With r²SCAN, we obtain for an O atom (bonded to 1 In, 1 Ga and 1 Zn; 2.99 Å from the defect) at an O vacancy holding one H (charge +1; as H on metal; the missing O was bonded to 2 In and 1 Ga; nearest metals Ga at 1.8 Å, In at 2.0 Å, In at 2.4 Å, Zn at 3.2 Å and Zn at 3.3 Å) in a-InGaZnO4 cooled at a rate of 3 × 10¹² K/s (remark: not checked against measurements; a learned potential made the glass; without the cell's charged background, about 0.2 eV higher per unit of positive charge; with the core hole its sign may differ) an O 1s BE shift (initial state only) vs. mean O BE of the defect-free film of 0.56 eV and an initial-state ΔBE(O 1s) vs. the same atom without the defect of 0.18 eV.